DFT results

Ca₅PdAu₄, (110)-cut slab, about 8 Å thick / HSE06 / density of states within about 0.2 eV of the Fermi level 0.468 states/eV per atom
Ta4Ru3Al in P4/mmm / HSE06 / density of states within about 0.2 eV of the Fermi level 0.685 states/eV per atom